At the B2GP-PLYP-D3(BJ)//ωB97X-D3(BJ) level, the gas-phase dissociative electron attachment e⁻ + HfMeF → HfF⁻ + CH3 (remark: not checked against measurements; the spin-orbit correction may lower a closed shell slightly too much) shows a 0 K thermochemical limit for the reaction of 2.86 eV.
According to ωB97M-V//ωB97X-D3(BJ), the gas-phase dissociative ionization e⁻ + TaCl4(OSiH3) → TaCl4 + SiH3O⁺ (rearranged) + 2 e⁻ (remark: not checked against measurements) has a 0 K thermochemical limit for the reaction of 10.76 eV.
At the PBE0-D3(BJ)//ωB97X-D3(BJ) level, electron ionization of gaseous PdO with loss of a neutral oxygen atom to leave Pd⁺ + 2e⁻ (remark: not checked against measurements; includes a large, rough spin-orbit shift) shows a 0 K thermochemical limit for the reaction of 10.68 eV.
At the B2GP-PLYP-D3(BJ)//ωB97X-D3(BJ) level, MnBr⁻ formation by electron attachment to gas-phase MnOBr with loss of a neutral oxygen atom (remark: not checked against measurements) shows a 0 K thermochemical limit for the reaction of 2.32 eV.
According to ωB97M-V//ωB97X-D3(BJ), the gas-phase ion-pair formation e⁻ + SiF3(acac) → SiF2(acac)⁺ + F⁻ + e⁻ (acac: acetylacetonato) (remark: not checked against measurements) has a 0 K thermochemical limit for the reaction of 7.96 eV.
At the PBE0-D3(BJ)//ωB97X-D3(BJ) level, the gas-phase ion-pair formation e⁻ + Si(iPr)Cl3 → Si(iPr)Cl2⁺ + Cl⁻ + e⁻ (remark: not checked against measurements) shows a 0 K thermochemical limit for the reaction of 8.31 eV.
According to CCSD(T)//ωB97X-D3(BJ), the gas-phase ion-pair formation e⁻ + GeHMeCl2 → GeMeCl2⁺ + H⁻ + e⁻ (remark: not checked against measurements) has a 0 K thermochemical limit for the reaction of 10.41 eV.
At the r2SCAN-D4//ωB97X-D3(BJ) level, the gas-phase ion-pair formation e⁻ + PtF4 → PtF3⁺ + F⁻ + e⁻ (remark: not checked against measurements; a ground state's spin is unsure) shows a 0 K thermochemical limit for the reaction of 11.46 eV.
At the r2SCAN-D4//ωB97X-D3(BJ) level, the gas-phase dissociative electron attachment e⁻ + Rh(hfac)(CO)2 → Rh(CO)2⁻ + hfac (hfac: hexafluoroacetylacetonato) (remark: not checked against measurements) shows a 0 K thermochemical limit for the reaction of 2.26 eV.
At the PBE0-D3(BJ)//ωB97X-D3(BJ) level, the gas-phase dissociative ionization e⁻ + WMe5 → WMe4 + CH3⁺ + 2 e⁻ (remark: not checked against measurements) shows a 0 K thermochemical limit for the reaction of 11.66 eV.
According to ωB97M-V//ωB97X-D3(BJ), the gas-phase dissociative ionization e⁻ + NC4H8 → C4H7N⁺ (SMILES C1=NCCC1) + H + 2 e⁻ (parent molecule: the neutral radical of the pyrrolidino ligand) (remark: not checked against measurements) has a 0 K thermochemical limit for the reaction of 10.40 eV.
According to B2GP-PLYP-D3(BJ)//ωB97X-D3(BJ), the gas-phase dissociative ionization e⁻ + MoO2Cl2(py) → MoOCl2(py)⁺ + O + 2 e⁻ (py: pyridine) (remark: not checked against measurements) has a 0 K thermochemical limit for the reaction of 12.75 eV.
At the B2GP-PLYP-D3(BJ)//ωB97X-D3(BJ) level, the gas-phase dissociative ionization e⁻ + CuH2 → CuH + H⁺ + 2 e⁻ (remark: not checked against measurements) shows a 0 K thermochemical limit for the reaction of 14.17 eV.
At the PBE0-D3(BJ)//ωB97X-D3(BJ) level, the gas-phase dissociative ionization e⁻ + GeMe3(NEt2) → GeMe3⁺ + NEt2 + 2 e⁻ (remark: not checked against measurements) shows a 0 K thermochemical limit for the reaction of 9.28 eV.
At the B2GP-PLYP-D3(BJ)//ωB97X-D3(BJ) level, the gas-phase dissociative electron attachment e⁻ + SnMe3(CH2SiMe3) → SnMe2(CH2SiMe3)⁻ + CH3 (remark: not checked against measurements) shows a 0 K thermochemical limit for the reaction of 1.16 eV.
At the B2GP-PLYP-D3(BJ)//ωB97X-D3(BJ) level, the gas-phase ion-pair formation e⁻ + SiH3(CH2tBu) → SiH3⁻ + CH2tBu⁺ (rearranged) + e⁻ (remark: not checked against measurements) shows a 0 K thermochemical limit for the reaction of 8.77 eV.
At the PBE0-D3(BJ)//ωB97X-D3(BJ) level, the gas-phase dissociative ionization e⁻ + Sc(SH)2 → Sc(SH) + SH⁺ + 2 e⁻ (remark: not checked against measurements; a ground state's spin is unsure) shows a 0 K thermochemical limit for the reaction of 14.19 eV.
According to CCSD(T)//ωB97X-D3(BJ), the dissociative attachment process e + TeF5 → F⁻ + TeF4 in the gas phase (remark: not checked against measurements) has a 0 K thermochemical limit for the reaction of -1.62 eV.
According to r2SCAN-D4//ωB97X-D3(BJ), the gas-phase dissociative ionization e⁻ + Mo(allyl)2 → Mo(allyl)⁺ + allyl + 2 e⁻ (remark: not checked against measurements; a ground state's spin is unsure) has a 0 K thermochemical limit for the reaction of 9.12 eV.
At the CCSD(T)//ωB97X-D3(BJ) level, the gas-phase dissociative ionization e⁻ + TiCp(NH2) → Ti(NH2) + Cp⁺ + 2 e⁻ (remark: not checked against measurements) shows a 0 K thermochemical limit for the reaction of 13.08 eV.
At the B2GP-PLYP-D3(BJ)//ωB97X-D3(BJ) level, the polar dissociation of an isolated SeO2Br molecule to SeO2⁺ and Br⁻ by electron impact (remark: not checked against measurements) shows a 0 K thermochemical limit for the reaction of 8.63 eV.
At the r2SCAN-D4//ωB97X-D3(BJ) level, AsFCl⁻ formation by electron attachment to gas-phase AsF2Cl with loss of a neutral fluorine atom (remark: not checked against measurements) shows a 0 K thermochemical limit for the reaction of 3.40 eV.
At the ωB97M-V//ωB97X-D3(BJ) level, the gas-phase dissociative ionization e⁻ + Ru(PhEt)(C4H6) → Ru(C4H6) + PhEt⁺ + 2 e⁻ (PhEt: ethylbenzene, ligand: butadiene) (remark: not checked against measurements) shows a 0 K thermochemical limit for the reaction of 11.64 eV.
According to PBE0-D3(BJ)//ωB97X-D3(BJ), the gas-phase ion-pair formation e⁻ + ZrCp(OH)2 → ZrCp(OH)⁺ + OH⁻ + e⁻ (remark: not checked against measurements) has a 0 K thermochemical limit for the reaction of 9.48 eV.